| formula | symmetry | system | method | calculated band gap [eV] |
|---|---|---|---|---|
| MgZnTe2 | P-4m2 | +1.5% biaxial strain in the (100) plane | HSE06 | 2.32 |